DFT results

AgCu3Al6 (No. 156) by DFT (r2SCAN) => unit-cell parameter a 4.162 Å, c 10.21 Å
Zr3S2 (No. 69) by DFT (r2SCAN) => unit-cell parameter a 5.046 Å, length of lattice vector b 5.048 Å, c 15.28 Å, ρ 5.764 g/cm^3, mean nearest-neighbor separation 2.640 Å, average distance from S to its 5 nearest neighbors 2.641 Å
HfW2O8 (No. 164) by DFT (r2SCAN) => unit-cell parameter a 5.863 Å, c 6.134 Å
ilmenite-type ZnSiO3, Ge dopant on a Zn site (Ge_{Zn}), 1-in-8 replacement by hybrid DFT (HSE06) => unit-cell parameter a 4.746 Å, c 14.23 Å, mean distance between the dopant and its 3 nearest neighbours 1.999 Å, volume change per atom 3.107 %